[GGA-PBEsol] diffusion of Co along the Cu(111)–α-quartz SiO2(0001) coincidence boundary, SiO2 being O-terminated, 4:1 heterointerface supercell, azimuthal angle 0°, misfit strain of 2.8% and 2.8% accommodated in SiO2 (remark: the same calculation in r2SCAN missed its lab check; an idealized interface): migration barrier of the pair of substitutional Co and a vacancy on Cu sites (along [-101]) = 1.52 eV, migration barrier of the pair of substitutional Co and a vacancy on Cu sites (along [1-21]) = 1.52 eV, migration barrier of the Co interstitial or interstitialcy (along [1-21]) = 0.70 eV